Computed values

ordered Hf0.5Ti0.5Ru (P4/mmm) by r2SCAN -> shear modulus 109 GPa, Young's modulus 280 GPa
pyrochlore Nd2Ru2O7, spin-restricted by r2SCAN -> cell volume per atom 12.6 Å³/atom
Sr24Hf5MoO36 (P-3) by r2SCAN0 (remark: the magnetic order is undecided) -> maximum local magnetic moment 1.06 Bohr magnetons, saturation magnetisation μ_0M_s 0.02 T
KHf4S8 (R-3m) by r2SCAN+rVV10 -> density 4.86 g/cm3, energy relative to competing phases -5 meV per atom, cohesive energy E_c 5.85 eV per atom, density of states at the Fermi level 0.33 per eV per atom
PdAu (I41/amd), (112) surface plane by r2SCAN -> work function 5.30 eV
NaLi2Sb (Fm-3m) by G0W0 with spin-orbit coupling -> calculated band gap 1.61 eV
K2Zn3S4 (Ibam), (001) surface by r2SCAN+rVV10 -> E_vac − E_VBM 3.05 eV
Ag2ZnGeTe4 (I-4) by r2SCAN -> density 5.87 g/cm3, energy relative to competing phases -11 meV per atom, cohesive energy E_c 2.74 eV per atom